Relaxed structures from a DFT study of Ga on As's site next to interstitial Li in GaAs (F-43m)

They can include metastable forms and reference structures, such as a clean host or a free molecule. Learned potentials proposed many of the starting structures, and made any amorphous part.

A periodic cell (As127Ga129Li, charge +1, net moment 2 μB), relaxed in r2SCAN:
257
Lattice="-11.3357 11.3357 11.3357 11.3357 -11.3357 11.3357 11.3357 11.3357 -11.3357" pbc="T T T"
As 9.903 9.896 -7.1
Ga 8.496 8.485 -5.666
Ga 14.17 8.49 -5.669
Ga 11.326 11.273 -5.678
Ga 8.438 14.159 -5.678
As 7.065 9.899 -4.259
As 12.753 4.248 -4.25
As 9.918 7.078 -4.249
As 12.759 9.908 -4.244
As 9.867 12.701 -4.239
As 7.073 15.593 -4.245
Ga 8.499 5.662 -2.833
Ga 14.167 5.666 -2.837
Ga 5.653 8.488 -2.829
Ga 11.334 8.49 -2.833
Ga 8.445 11.279 -2.795
Ga 5.656 14.168 -2.834
As 12.751 1.416 -1.417
As 9.918 4.25 -1.416
As 15.58 4.248 -1.423
As 4.252 4.251 -1.42
As 7.083 7.082 -1.417
As 12.752 7.081 -1.415
As 4.248 9.918 -1.417
As 9.924 9.911 -1.411
As 1.415 12.752 -1.417
As 7.077 12.758 -1.411
As 4.247 15.586 -1.415
Ga 11.337 0 0.001
Ga 17.003 0.005 0
Ga 2.834 2.833 -0.012
Ga 8.503 2.83 0
Ga 14.164 2.834 -0.002
Ga 19.831 2.836 -0.017
Ga 5.666 5.666 0
Ga 11.333 5.665 0.001
Ga 16.988 5.672 -0.015
Ga 2.831 8.5 0
Ga 8.496 8.494 0.007
Ga 5.66 11.331 0.007
Ga 11.331 11.335 0.009
Ga 2.83 14.168 0.001
Ga 8.501 14.166 0.009
Ga -0.001 16.999 -0.002
Ga 5.667 17.001 -0.001
Ga 2.838 19.823 -0.014
As 7.085 -1.417 1.417
As 12.751 -1.401 1.433
As 4.257 1.423 1.409
As 9.918 1.417 1.417
As 15.58 1.418 1.415
As 21.238 1.402 1.394
As 18.399 4.243 1.396
As 1.423 4.257 1.406
As 7.086 4.254 1.416
As 12.75 4.25 1.417
As 4.251 7.086 1.415
As 9.919 7.083 1.419
As 15.584 7.085 1.416
As 1.419 9.92 1.416
As 7.084 9.919 1.418
As -1.417 12.752 1.417
As 4.248 12.753 1.419
As 1.416 15.585 1.417
As -1.417 18.415 1.415
As 4.25 18.418 1.416
As 1.408 21.235 1.397
Ga 11.336 -2.833 2.833
Ga 17.003 -2.833 2.84
Ga 2.872 -0.056 2.777
Ga 8.504 -0.002 2.832
Ga 14.167 0.01 2.844
Ga 19.829 -0.008 2.826
Ga -0.011 2.824 2.77
Ga 5.676 2.831 2.833
Ga 11.334 2.835 2.835
Ga 16.986 2.836 2.828
Ga 2.835 5.671 2.834
Ga 8.5 5.668 2.838
Ga 14.164 5.669 2.832
Ga -0.004 8.51 2.833
Ga 5.666 8.501 2.839
Ga 11.332 8.502 2.835
Ga 2.833 11.334 2.839
Ga 8.499 11.334 2.837
Ga 0 14.169 2.835
Ga 5.667 14.166 2.835
Ga -2.824 17.001 2.844
Ga 2.835 16.998 2.832
Ga 0.001 19.821 2.829
As 12.751 -4.251 4.25
As 1.428 1.366 4.199
As 18.397 1.402 4.236
As -1.472 4.262 4.197
As 7.086 -4.253 4.251
As 4.256 -1.424 4.257
As 9.918 -1.416 4.252
As 15.58 -1.419 4.252
As 7.087 1.42 4.254
As 12.749 1.423 4.257
As 4.253 4.259 4.254
As 9.918 4.251 4.251
As 15.58 4.252 4.251
As 1.423 7.087 4.255
As 7.083 7.085 4.253
As 12.751 7.085 4.25
As -1.415 9.922 4.253
As 4.25 9.917 4.253
As 9.919 9.919 4.251
As -4.251 12.752 4.251
As 1.416 12.752 4.251
As 7.085 12.753 4.251
As -1.412 15.583 4.257
As 4.251 15.586 4.25
As -4.253 18.414 4.252
As 1.418 18.414 4.251
Ga 2.841 2.814 5.646
Ga -0.022 5.67 5.646
Ga 8.502 -2.834 5.664
Ga 14.164 -2.836 5.668
Ga 5.676 0 5.664
Ga 11.334 0.001 5.669
Ga 16.986 -0.006 5.67
Ga 8.502 2.84 5.673
Ga 14.163 2.837 5.671
Li 0.032 2.87 5.697
Ga 5.664 5.681 5.686
Ga 11.332 5.669 5.667
Ga 16.991 5.669 5.666
Ga -2.834 8.51 5.664
Ga 2.846 8.498 5.687
Ga 8.501 8.503 5.669
Ga 0.005 11.336 5.672
Ga 5.668 11.335 5.669
Ga -2.833 14.168 5.669
Ga 2.834 14.167 5.667
Ga -5.67 16.999 5.668
Ga 0.002 16.998 5.671
Ga 5.669 17 5.666
As 12.753 -7.084 7.082
As 4.252 -4.254 7.085
As 9.918 -4.25 7.083
As 15.58 -4.257 7.081
As 7.085 -1.417 7.087
As 12.75 -1.417 7.084
As 4.251 1.421 7.092
As 9.918 1.418 7.085
As 15.58 1.417 7.086
As 7.084 4.255 7.088
As 12.749 4.252 7.086
As -1.413 7.085 7.091
As 4.28 7.115 7.113
As 9.917 7.084 7.083
As 15.583 7.087 7.085
As -4.252 9.92 7.087
As 1.42 9.919 7.088
As 7.1 9.935 7.083
As -7.085 12.752 7.084
As -1.417 12.752 7.085
As 4.25 12.752 7.083
As -4.251 15.584 7.084
Ga 1.491 4.329 7.16
Ga 8.499 -5.666 8.496
Ga 14.167 -5.67 8.5
Ga 5.666 -2.833 8.499
Ga 11.333 -2.833 8.499
Ga 2.835 0.001 8.505
Ga 8.5 0.005 8.502
Ga 14.163 -0.002 8.503
Ga -0.022 2.814 8.509
Ga 11.332 2.834 8.502
Ga 5.664 2.853 8.514
Ga -2.834 5.67 8.504
Ga 2.859 5.686 8.526
Ga 8.501 5.672 8.505
Ga 14.167 5.665 8.499
Ga -5.668 8.5 8.499
Ga 0.018 8.498 8.513
Ga 5.692 8.527 8.509
Ga 11.335 8.5 8.497
Ga -2.83 11.334 8.501
Ga 2.837 11.336 8.506
Ga 8.511 11.346 8.499
Ga -5.667 14.168 8.499
Ga -0.001 14.167 8.502
Ga 5.665 14.17 8.497
As 9.918 -7.083 9.912
As 7.083 -4.251 9.916
As 12.752 -4.249 9.915
As 4.252 -1.418 9.92
As 9.918 -1.415 9.916
As 1.423 1.422 9.921
As 7.083 1.419 9.918
As 9.917 4.25 9.918
As -1.414 4.259 9.922
As -4.253 7.086 9.92
As 1.445 7.115 9.947
As 7.092 7.091 9.924
As 12.749 7.079 9.913
As -7.085 9.918 9.916
As -1.415 9.917 9.918
As 4.256 9.926 9.925
As 9.919 9.916 9.913
As -4.249 12.753 9.916
As 7.082 12.753 9.913
As 4.283 4.278 9.951
Ga 11.334 -5.667 11.324
Ga 2.831 -2.834 11.334
Ga 8.496 -2.827 11.328
Ga 5.666 0.005 11.334
Ga 11.332 0.002 11.335
Ga 8.501 2.835 11.337
Ga 2.846 2.853 11.333
Ga 0.019 5.682 11.332
Ga -2.83 8.5 11.334
Ga 8.507 8.502 11.336
Ga -5.662 11.331 11.328
Ga 11.337 11.33 11.319
Ga 5.694 5.675 11.362
Ga 2.84 8.526 11.36
As 9.924 -4.245 12.745
As 7.081 9.916 12.75
As 1.419 -1.418 12.754
As 7.084 -1.416 12.752
As -1.415 1.42 12.756
As 4.25 1.419 12.751
As 7.101 4.25 12.769
As -4.252 4.254 12.754
As 1.419 4.254 12.753
As -1.415 7.084 12.751
As 4.256 7.091 12.76
Ga 8.444 -5.629 14.112
Ga 5.66 -2.827 14.165
Ga 2.834 0.005 14.168
Ga 8.5 0.003 14.168
Ga 0.004 2.839 14.171
Ga 5.669 2.835 14.169
Ga -2.83 5.668 14.168
Ga 2.837 5.671 14.17
Ga -5.662 8.495 14.165
As 7.077 -4.245 15.592
As 4.248 -1.415 15.587
As 1.417 1.417 15.586
As 4.25 4.25 15.586
As -1.417 4.251 15.586
Ga 2.831 -2.833 17.002
Ga 0 0.001 17.002
Ga 5.667 0.001 17
Ga -2.833 2.835 17.002
Ga 2.834 2.834 17
Ga -0.001 5.669 17
As 1.416 -1.417 18.418
As -1.412 1.423 18.417
As -4.251 4.25 18.418
Ga 2.835 -0.002 19.832
Ga 0.003 2.837 19.832
As 1.418 1.417 21.248

A periodic cell (As127Ga129Li, charge +1, net moment 2 μB), relaxed in HSE06:
257
Lattice="-11.3671 11.3671 11.3671 11.3671 -11.3671 11.3671 11.3671 11.3671 -11.3671" pbc="T T T"
As 9.929 9.921 -7.121
Ga 11.371 5.678 -5.679
Ga 8.52 8.507 -5.68
Ga 14.211 8.513 -5.685
Ga 11.356 11.297 -5.694
Ga 8.455 14.198 -5.694
As 7.105 4.261 -4.262
As 12.789 4.26 -4.26
As 9.946 7.098 -4.26
As 7.083 9.926 -4.27
As 12.794 9.934 -4.256
As 9.889 12.731 -4.263
As 7.092 15.636 -4.256
Ga 11.367 2.84 -2.84
Ga 8.523 5.678 -2.839
Ga 14.206 5.683 -2.844
Ga 5.669 8.511 -2.836
Ga 11.365 8.513 -2.839
Ga 8.466 11.308 -2.801
Ga 5.671 14.207 -2.839
As 7.107 1.422 -1.422
As 12.786 1.421 -1.42
As 4.265 4.264 -1.423
As 9.946 4.262 -1.419
As 15.624 4.261 -1.426
As 1.421 7.107 -1.423
As 7.103 7.103 -1.419
As 12.788 7.102 -1.418
As 4.26 9.946 -1.419
As 9.952 9.94 -1.414
As 1.42 12.788 -1.419
As 7.097 12.794 -1.414
As 4.26 15.631 -1.418
Ga 11.368 0.001 0.003
Ga 17.052 0.009 0.002
Ga 2.844 2.84 -0.012
Ga 8.526 2.84 0.002
Ga 14.203 2.844 -0.001
Ga 5.682 5.682 0.002
Ga 11.365 5.682 0.002
Ga 17.036 5.69 -0.014
Ga 2.84 8.525 0.002
Ga 8.521 8.519 0.008
Ga -0.003 11.368 0.002
Ga 5.676 11.363 0.008
Ga 2.839 14.207 0.002
Ga 0.001 17.046 -0.001
Ga 2.847 19.878 -0.014
As 7.106 -1.421 1.421
As 12.786 -1.402 1.44
As 4.269 1.427 1.415
As 9.945 1.423 1.423
As 15.623 1.423 1.42
As 21.296 1.404 1.396
As 1.427 4.269 1.409
As 7.105 4.266 1.422
As 12.786 4.263 1.422
As 18.45 4.255 1.4
As -1.415 7.111 1.415
As 4.264 7.106 1.421
As 9.946 7.103 1.424
As 1.424 9.948 1.422
As 7.104 9.946 1.423
As -1.42 12.788 1.423
As 4.261 12.789 1.424
As 1.421 15.628 1.422
As -1.419 18.465 1.42
As 1.412 21.293 1.4
Ga 11.368 -2.839 2.843
Ga 2.882 -0.059 2.783
Ga 8.528 -0.001 2.841
Ga 19.884 -0.008 2.834
Ga -0.012 2.831 2.772
Ga 5.692 2.839 2.843
Ga 11.365 2.844 2.844
Ga 17.032 2.846 2.837
Ga 2.843 5.686 2.839
Ga 8.524 5.685 2.847
Ga 14.203 5.687 2.84
Ga -0.003 8.535 2.843
Ga 5.683 8.525 2.848
Ga 11.364 8.527 2.843
Ga -2.843 11.371 2.841
Ga 2.843 11.367 2.847
Ga 8.524 11.366 2.845
Ga 0.002 14.208 2.844
Ga 5.684 14.207 2.843
Ga 2.844 17.046 2.84
Ga 0.003 19.874 2.837
Ga 17.052 -2.84 2.851
Ga 14.205 0.012 2.854
Ga -2.83 17.048 2.854
As 1.42 1.364 4.206
As 18.446 1.405 4.246
As -1.479 4.263 4.205
As 7.107 -4.264 4.264
As 12.786 -4.262 4.263
As 4.269 -1.427 4.269
As 9.945 -1.419 4.265
As 15.623 -1.422 4.265
As 7.108 1.424 4.266
As 12.784 1.428 4.27
As 4.265 4.276 4.267
As 9.946 4.264 4.264
As 15.623 4.265 4.263
As -4.27 7.111 4.269
As 1.433 7.107 4.267
As 7.103 7.105 4.266
As 12.787 7.106 4.263
As 4.263 9.946 4.266
As 9.948 9.948 4.263
As -1.418 9.95 4.266
As -4.262 12.788 4.265
As 1.422 12.788 4.264
As 7.105 12.79 4.263
As -1.414 15.626 4.27
As 4.264 15.629 4.263
As -4.265 18.465 4.265
As 1.423 18.465 4.263
Ga 2.865 2.791 5.633
Ga -0.051 5.706 5.633
Ga 11.367 -5.682 5.682
Ga 8.526 -2.84 5.682
Ga 14.203 -2.843 5.685
Ga 5.692 0.001 5.681
Ga 11.365 0.002 5.686
Ga 17.032 -0.005 5.687
Ga 8.527 2.847 5.689
Ga 14.203 2.846 5.688
Li 0.035 2.878 5.719
Ga 5.684 5.7 5.707
Ga 11.365 5.686 5.684
Ga 17.038 5.686 5.682
Ga -2.841 8.535 5.681
Ga 2.858 8.526 5.707
Ga 8.526 8.528 5.685
Ga -5.683 11.368 5.682
Ga 0.005 11.37 5.689
Ga 5.686 11.369 5.685
Ga -2.84 14.208 5.686
Ga 2.843 14.207 5.684
Ga -5.685 17.046 5.685
As 7.105 -7.104 7.103
As 12.789 -7.102 7.102
As 4.265 -4.265 7.106
As 9.945 -4.261 7.104
As 15.624 -4.268 7.103
As 7.105 -1.42 7.108
As 12.786 -1.42 7.105
As 4.265 1.425 7.118
As 9.946 1.422 7.106
As 15.623 1.421 7.107
As 7.107 4.267 7.109
As 12.785 4.265 7.107
As -7.108 7.107 7.106
As -1.417 7.108 7.118
As 4.299 7.141 7.135
As 9.946 7.105 7.104
As -4.262 9.948 7.108
As 1.425 9.949 7.109
As 7.123 9.965 7.104
As -7.103 12.788 7.104
As -1.42 12.788 7.106
As 4.263 12.788 7.104
Ga 1.509 4.352 7.193
Ga 11.371 -8.521 8.52
Ga 8.523 -5.681 8.52
Ga 14.206 -5.686 8.525
Ga 5.682 -2.84 8.524
Ga 11.365 -2.84 8.524
Ga 2.843 -0.003 8.528
Ga 8.524 0.005 8.527
Ga 14.203 -0.002 8.529
Ga -0.051 2.792 8.549
Ga 11.365 2.842 8.527
Ga 5.684 2.865 8.542
Ga -2.845 5.686 8.528
Ga 8.527 5.689 8.531
Ga 14.207 5.682 8.524
Ga -5.683 8.525 8.524
Ga 0.023 8.526 8.542
Ga 11.368 8.524 8.521
Ga 5.714 8.556 8.536
Ga -2.837 11.367 8.527
Ga 2.847 11.37 8.531
Ga 8.537 11.379 8.523
Ga -5.682 14.207 8.524
Ga 5.682 14.211 8.521
Ga 2.884 5.725 8.568
As 9.946 -7.102 9.94
As 7.103 -4.261 9.944
As 4.264 -1.421 9.948
As 9.946 -1.418 9.945
As 1.433 1.426 9.949
As 7.103 1.424 9.947
As -1.417 4.276 9.95
As 9.946 4.262 9.947
As -4.263 7.106 9.948
As 12.785 7.099 9.941
As -7.104 9.946 9.944
As -1.418 9.946 9.947
As 9.948 9.945 9.94
As 7.102 12.79 9.94
As 4.299 4.292 9.984
As 1.45 7.141 9.983
As 7.114 7.113 9.954
As 4.27 9.957 9.954
Ga 8.519 -8.522 11.349
Ga 11.365 -5.681 11.355
Ga 2.84 -2.84 11.367
Ga 8.521 -2.834 11.361
Ga -0.003 0.001 11.377
Ga 5.683 0.006 11.367
Ga -2.841 2.839 11.377
Ga 8.526 2.843 11.37
Ga 2.858 2.865 11.368
Ga -5.683 5.682 11.367
Ga 0.023 5.7 11.368
Ga 5.714 5.694 11.398
Ga -2.837 8.525 11.367
Ga 8.533 8.527 11.369
Ga 2.851 8.556 11.398
Ga -5.676 11.363 11.361
As 4.26 -4.261 12.788
As 1.424 -1.42 12.79
As 7.104 -1.418 12.788
As -1.418 1.425 12.792
As 4.263 1.424 12.788
As -4.262 4.266 12.79
As 1.425 4.267 12.791
As 7.123 4.262 12.807
As -7.104 7.103 12.788
As -1.418 7.105 12.788
As 4.27 7.113 12.799
As 7.101 9.944 12.785
Ga 8.466 -5.643 14.15
Ga 5.676 -2.834 14.205
Ga 2.843 0.006 14.209
Ga 0.005 2.847 14.212
Ga 5.686 2.843 14.211
Ga -2.837 5.685 14.209
Ga 2.847 5.689 14.212
Ga -5.676 8.519 14.205
As 4.261 -1.418 15.631
As 1.422 1.422 15.63
As -1.42 4.264 15.63
As 4.263 4.262 15.63
Ga 2.839 -2.84 17.049
Ga 0.002 0.002 17.05
Ga -2.84 2.844 17.05
Ga 2.843 2.842 17.049
Ga -5.682 5.682 17.049
As 1.421 -1.42 18.47
As -1.414 1.428 18.468
Ga 2.844 -0.002 19.888
As 1.423 1.421 21.307
Ga 0.003 -0.005 22.716

A periodic cell (As127Ga129Li, charge +1), relaxed in HSE06:
257
Lattice="-11.3671 11.3671 11.3671 11.3671 -11.3671 11.3671 11.3671 11.3671 -11.3671" pbc="T T T"
Ga 11.37 8.523 -8.518
Ga 8.535 11.36 -8.536
As 7.101 7.105 -7.101
As 12.787 7.106 -7.096
As 9.948 9.946 -7.104
As 7.119 12.787 -7.117
Ga 5.682 5.681 -5.681
Ga 11.366 5.684 -5.677
Ga 8.532 8.521 -5.684
As 7.096 4.265 -4.252
As 12.788 4.263 -4.261
As 4.264 7.103 -4.259
As 9.946 7.105 -4.258
As 7.114 9.941 -4.257
Ga 5.686 14.269 -2.934
Ga 5.682 2.843 -2.835
Ga 11.367 2.844 -2.842
Ga 2.846 5.682 -2.836
Ga 8.523 5.686 -2.839
Ga 14.207 5.685 -2.843
Ga 5.686 8.522 -2.842
Ga 11.363 8.531 -2.841
Ga 8.523 11.385 -2.841
Li 2.922 14.191 -2.761
As 1.423 1.422 -1.42
As 7.106 1.422 -1.42
As 12.795 1.428 -1.425
As 4.267 4.264 -1.416
As 9.945 4.265 -1.422
As 15.631 4.262 -1.425
As 1.424 7.103 -1.418
As 7.106 7.108 -1.417
As 12.785 7.107 -1.422
As 4.27 9.943 -1.413
As 9.942 9.955 -1.421
As 7.084 12.824 -1.443
As 1.417 18.471 -1.357
Ga 4.47 15.527 -1.214
Ga 0.009 0.002 0.003
Ga 5.696 0.007 0.013
Ga 11.381 0.012 -0.003
Ga 2.848 2.843 -0.001
Ga 8.526 2.845 -0.002
Ga 14.213 2.844 -0.008
Ga 0.001 5.681 0
Ga 5.685 5.688 0.002
Ga 11.362 5.69 -0.006
Ga 17.048 5.677 -0.004
Ga 2.841 8.522 0.002
Ga 8.518 8.54 -0.002
Ga 14.205 8.526 -0.003
Ga 5.674 11.404 -0.009
Ga 2.746 14.271 0.001
Ga -0.031 17.022 0.04
As 1.422 -1.42 1.427
As 7.113 -1.416 1.43
As -1.415 1.42 1.417
As 4.263 1.422 1.423
As 9.945 1.422 1.416
As 15.631 1.42 1.412
As 1.43 4.265 1.414
As 7.103 4.263 1.421
As 12.786 4.265 1.411
As -1.418 7.105 1.419
As 4.265 7.108 1.423
As 9.942 7.111 1.418
As 1.426 9.942 1.431
As 7.094 9.967 1.412
As -1.434 12.786 1.436
As 4.24 12.826 1.399
As -1.432 18.478 1.43
As 1.37 15.63 1.482
Ga 11.376 -2.841 2.845
Ga 2.846 0.003 2.849
Ga 8.528 0.006 2.845
Ga 14.215 -0.009 2.824
Ga 0.017 2.841 2.829
Ga 5.68 2.845 2.843
Ga 11.367 2.843 2.823
Ga 17.064 2.83 2.823
Ga -2.833 5.68 2.836
Ga 2.843 5.686 2.841
Ga 8.515 5.695 2.833
Ga 14.21 5.68 2.823
Ga -0.001 8.521 2.849
Ga 5.681 8.54 2.835
Ga 11.36 8.534 2.836
Ga 2.842 11.387 2.838
Ga 8.52 11.377 2.837
Ga 5.684 14.228 2.829
Ga 5.693 -2.812 2.879
Ga -2.853 11.36 2.852
Ga -0.033 14.204 2.885
Ga -2.849 17.047 2.851
Ga 2.846 17.061 2.85
As 15.624 -1.446 4.237
As 12.773 1.405 4.24
As 9.932 4.249 4.249
As -1.396 4.266 4.241
As 15.642 4.263 4.24
As 7.112 -4.257 4.274
As 4.262 -1.403 4.285
As 9.945 -1.424 4.262
As 1.423 1.422 4.263
As 7.099 1.422 4.262
As 4.261 4.265 4.262
As -4.254 7.11 4.253
As 1.425 7.105 4.263
As 7.101 7.111 4.26
As 12.799 7.105 4.257
As -1.421 9.946 4.266
As 9.944 9.95 4.261
As 4.262 9.956 4.258
As -4.268 12.787 4.27
As 1.418 12.788 4.272
As 7.099 12.795 4.255
As -1.444 15.633 4.289
As 4.263 15.633 4.264
Ga 17.09 -0.064 5.621
Ga 14.242 2.796 5.607
Ga 11.31 5.727 5.628
Ga 5.686 -5.682 5.685
Ga 11.377 -5.686 5.694
Ga 14.213 -2.856 5.679
Ga 2.842 -2.839 5.69
Ga 8.528 -2.841 5.693
Ga 0.006 -0.002 5.684
Ga 5.68 0.012 5.698
Ga 11.362 -0.01 5.679
Ga -2.799 2.837 5.651
Ga 2.841 2.844 5.684
Ga 8.505 2.842 5.684
Ga -5.645 5.655 5.654
Ga 0.006 5.685 5.683
Ga 5.677 5.69 5.679
Ga -2.835 8.523 5.688
Ga 2.842 8.532 5.68
Ga 8.518 8.534 5.678
Ga -5.682 11.368 5.693
Ga 0 11.365 5.69
Ga 5.684 11.374 5.678
Ga -2.856 14.208 5.701
Ga 2.843 14.213 5.685
As 15.661 1.356 7.044
As 12.795 -7.106 7.112
As 4.262 -4.264 7.105
As 9.946 -4.268 7.107
As 1.421 -1.42 7.109
As 7.098 -1.423 7.107
As 12.775 -1.44 7.092
As -1.412 1.421 7.102
As 4.258 1.428 7.112
As 9.922 1.404 7.09
As 12.746 4.209 7.064
As -4.203 4.262 7.055
As 1.421 4.263 7.105
As 7.094 4.265 7.103
As -7.042 7.103 7.103
As -1.413 7.106 7.104
As 4.26 7.108 7.102
As 9.94 7.105 7.117
As -4.258 9.946 7.106
As 1.424 9.948 7.105
As 7.103 9.948 7.104
As -7.104 12.789 7.107
As -1.422 12.789 7.107
As 4.264 12.789 7.103
Ga 13.983 5.899 8.303
Ga 11.369 -8.525 8.526
Ga 8.524 -5.689 8.525
Ga 11.362 -2.856 8.53
Ga 5.678 -2.845 8.527
Ga 14.201 -0.059 8.518
Ga 2.838 0.002 8.529
Ga 8.507 -0.009 8.532
Ga 0.001 2.846 8.528
Ga 5.675 2.844 8.531
Ga -2.834 5.693 8.53
Ga 2.84 5.685 8.524
Ga 8.506 5.68 8.528
Ga 0.006 8.528 8.526
Ga 5.679 8.526 8.522
Ga 11.359 8.539 8.524
Ga -8.52 11.375 8.532
Ga -2.836 11.369 8.531
Ga 2.844 11.369 8.523
Ga 8.527 11.367 8.52
Ga 5.686 14.207 8.522
Ga 11.29 2.796 8.559
Ga -5.646 8.544 8.571
As 9.949 -7.105 9.945
As 7.096 -4.272 9.943
As 4.259 -1.421 9.947
As 9.92 -1.446 9.941
As 1.419 1.422 9.949
As 7.095 1.419 9.949
As -1.42 4.266 9.948
As 4.258 4.262 9.948
As 1.421 7.103 9.946
As 7.098 7.105 9.947
As 4.262 9.946 9.943
As -1.399 9.964 9.946
As 7.108 12.785 9.945
As 12.727 1.356 9.977
As 9.922 4.263 9.96
As -4.214 7.138 9.971
As 9.946 9.946 9.956
As -7.097 9.958 9.954
Ga 8.531 -8.528 11.362
Ga 8.508 -2.86 11.371
Ga 11.304 -0.064 11.407
Ga -0.006 0.006 11.368
Ga 5.676 -0.004 11.37
Ga 2.838 2.839 11.371
Ga 8.505 2.83 11.381
Ga -2.855 2.86 11.368
Ga 0.001 5.685 11.37
Ga 5.679 5.677 11.366
Ga -5.65 5.757 11.402
Ga -8.48 8.545 11.406
Ga 2.843 8.522 11.362
Ga 8.518 8.522 11.368
Ga -2.805 8.555 11.377
Ga 5.685 11.363 11.36
As 7.111 -7.105 12.781
As 4.262 -4.262 12.782
As 1.419 -1.419 12.787
As 7.1 -1.423 12.788
As -1.429 1.428 12.784
As 4.26 1.418 12.793
As -4.236 4.292 12.815
As 1.419 4.26 12.79
As 7.097 4.262 12.795
As -7.08 7.138 12.838
As -1.41 7.11 12.796
As 4.259 7.095 12.781
As 1.423 9.944 12.782
As 7.103 9.945 12.784
Ga 5.684 -2.846 14.203
Ga 2.836 -0.001 14.212
Ga -0.003 2.842 14.209
Ga 5.678 2.838 14.216
Ga -2.816 5.692 14.235
Ga 2.841 5.678 14.208
Ga 5.686 8.507 14.192
As 4.272 -1.422 15.631
As 1.42 1.419 15.632
As -1.405 4.26 15.646
As 4.261 4.262 15.633
As 1.423 7.099 15.63
Ga 2.84 -2.829 17.045
Ga -0.003 0.001 17.049
Ga -2.843 2.842 17.048
Ga 2.842 2.842 17.053
As 1.428 -1.423 18.48
As -1.419 1.42 18.472
As -4.262 4.26 18.471
